DFT results

TaCrP(001) (Pnma), terminated by Ta over P by r²SCAN -> surface energy σ 2.69 J m-2
Na₃SbO₃ (I-43m), Na_{Sb}, at the defect's most favorable μ limit by r²SCAN with HSE06 band edges (remark: further charges may be stable) -> formation energy at the VBM for charge state 0 3.54 eV, formation energy at the VBM for charge state -1 4.84 eV, formation energy at the VBM for charge state -2 7.03 eV